Calculated properties

## NaBa$_{8}$Cu$_{3}$As$_{7}$O$_{32}$S in Pm
r2SCAN+U results
bulk modulus: 55 GPa

## AgKTeS$_{3}$ in P2$_{1}$/c
HSE06 hybrid DFT results
theoretical band gap: 2.73 eV
experimental value: AgKTeS3 (α): band gap 2.2 eV